DFT results

When GdMgAsO (P4/nmm) is calculated with MACE-MPA-0 (machine-learned potential), the shear modulus (Hill average) is 28.31 GPa, the Young's modulus (Hill average) is 75.14 GPa, the elastic constant C11 is 135.0 GPa, the elastic constant C12 is 53.49 GPa, the elastic constant C13 is 41.73 GPa and the elastic constant C33 is 112.7 GPa.
When CoNiCu3Al5 (Cm) is calculated with r2SCAN, the energy of formation is -0.3 eV per atom.